Calculated properties

Q: What does r²SCAN give for GaMo4Se8 [Imm2]?
A: The electron DOS mass mde is 6.0 m0, the conduction band effective density of states Nc at 300 K is 3.7e+20 cm⁻³, the energy of the next same-spin conduction band above the lowest conduction band is 0.89 eV, the energy offset to the CBM of the other spin channel is 0.79 eV, the effective mass of a hole (m*h) is 4.6 m0 and the hole density-of-states effective mass is 4.2 m0.

Task: estimate the r²SCAN+U result for triclinic PbIn2UBr8 [#2].
Answer: nearest-neighbour U–Br distance 2.73 Å, nearest-neighbour Pb–Br distance 2.98 Å and nearest-neighbour In–Br distance 3.02 Å

Q: What does r²SCAN give for monoclinic Rb3BaAc2O6 [#12]?
A: The magnitude of the spin contribution to the oxygen magnetic moment in the presence of SOC is 0.14 μ_B and the net μ_spin (SOC) is 0.88 μB per formula unit.

Task: estimate the r²SCAN result for Mg3Pt2Sn [Pmc21].
Answer: nearest-neighbour Mg–Pt distance 2.65 Å and nearest-neighbour Pt–Sn distance 2.79 Å

Q: What does r²SCAN give for tetragonal Fe3Co4Ir [#123]?
A: The average atomic basin volume of iron from Bader analysis is 10.7 Å^3, the average atomic basin volume of cobalt from Bader analysis is 11.2 Å^3 and the average atomic basin volume of iridium from Bader analysis is 17.8 Å^3.

Task: estimate the r²SCAN result for orthorhombic Zr3ZnS [#63].
Answer: interband part of Im ε(ω) at a photon energy of 3 eV 13 and interband part of Im ε(ω) at a photon energy of 5 eV 7.6

Q: What does r²SCAN give for Sr3Ag2Au9 [Immm]?
A: The Re(ε) at 633 nm is -9.1 and the imaginary part of the dielectric constant at a wavelength of 633 nm is 10.

Q: What does r²SCAN give for orthorhombic TaNb3Mo4 [#47]?
A: The Re(ε) at 633 nm is -3.6 and the imaginary part of the dielectric constant at a wavelength of 633 nm is 19.

Task: estimate the HSE result for CaGa6Te10 [C2].
Answer: calculated band gap 1.67 eV

Q: What does r²SCAN+rVV10 give for orthorhombic RbMnScSe3 [#63]?
A: The average partial charge on rubidium by Bader partitioning is 0.82 e, the average partial charge on manganese by Bader partitioning is 1.02 e, the average partial charge on scandium by Bader partitioning is 1.80 e and the average partial charge on selenium by Bader partitioning is -1.21 e.

Q: What does HSE give for orthorhombic iron(II) selenate [#62]?
A: The calculated minimum direct energy gap is 2.74 eV.

Q: What does r²SCAN give for NiPtSi [Pnma]?
A: The ρλ figure of merit along the worst transport axis is 18.9 ×10⁻¹⁶ Ω m².

Task: estimate the r²SCAN+rVV10 result for monoclinic C4H9N3O2 [#14].
Answer: E_hull 106 meV/atom, energy of cohesion 4.42 eV/atom and volumetric mass density 1.43 g/cm3

Q: What does r²SCAN give for tetragonal La3Si2 [#127]?
A: The lanthanum 5d occupation number per atom is 2.2, the DOS-weighted average of E − EF over occupied La 5d states is -1.52 eV, the lanthanum 4f occupation number per atom is 0.1, the DOS-weighted average of E − EF over occupied La 4f states is -1.16 eV, the silicon 3p occupation number per atom is 2.9 and the DOS-weighted average of E − EF over occupied Si 3p states is -1.97 eV.

Task: estimate the r²SCAN result for triclinic Bi6GaNb3O18 [#1].
Answer: bismuth 6s occupation number per atom 1.8, occupied Bi 6s band center relative to the valence band maximum -7.91 eV, bismuth 6p occupation number per atom 1.3, occupied Bi 6p band center relative to the valence band maximum -3.38 eV, gallium 4s occupation number per atom 0.5 and occupied Ga 4s band center relative to the valence band maximum -5.78 eV

Q: What does r²SCAN shifted to the HSE06 gap give for tetragonal GdAgS2 [#92]?
A: The real part of the refractive index at 589 nm with the electric field perpendicular to c is 2.68 and the n (E ∥ c, λ = 589 nm) is 2.63.

Task: estimate the r²SCAN result for orthorhombic Y2PdAu [#38].
Answer: CIELAB lightness 76, CIE 1976 a* coordinate -1, CIELAB b* 5 and chroma C* 5

Q: What does r²SCAN give for orthorhombic Ba2Zn3 [#64]?
A: The CIELAB lightness is 79, the CIE 1976 a* coordinate is 3, the CIELAB b* is -2 and the chroma C* is 3.

Task: estimate the r²SCAN result for orthorhombic SmOs2B2 [#70].
Answer: second-order elastic constant C11 297 GPa, second-order elastic constant C12 158 GPa, second-order elastic constant C13 199 GPa, second-order elastic constant C22 369 GPa, second-order elastic constant C23 119 GPa and second-order elastic constant C33 274 GPa

Q: What does r²SCAN give for monoclinic AgAl3 [#13]?
A: The bare Drude plasma energy is 8.69 eV, the minimum Drude plasma frequency over polarization directions is 8.39 eV, the energy of the lowest-lying plasmon is 15.18 eV, the plasmonic quality factor −ε1/ε2 at 633 nm is 1.0, the total solar absorptance of an opaque surface is 17 % and the visible light transmittance of a 10 nm film is 13 %.

Q: What does r²SCAN give for rhombohedral Y8GaP3Se4 [#166]?
A: The absorption cross section per particle volume (C_abs/V) for a small sphere immersed in water, 400 to 700 nm is 14 μm²/μm³ and the absorption cross section per particle volume (C_abs/V) for a small sphere immersed in water, 700 to 1350 nm is 13 μm²/μm³.

Q: What does r²SCAN give for orthorhombic Ti5Rh6Al [#71]?
A: The volumetric mass density is 8.44 g/cm3.

Task: estimate the r²SCAN result for ZrAgInGa [Pmmm].
Answer: free-carrier plasma frequency 4.77 eV, root-mean-square Fermi velocity 7.25 ×10⁵ m/s, figure of merit ρ0λ 16.8 ×10⁻¹⁶ Ω m², ħω_p,min 3.91 eV, ωp,max 5.34 eV and ρ0λ along the best axis 13.0 ×10⁻¹⁶ Ω m²

Task: estimate the r²SCAN+rVV10 result for orthorhombic Tl4Se2S [#63].
Answer: CIELAB lightness 63, CIE 1976 a* coordinate 2, CIELAB b* 1 and chroma C* 2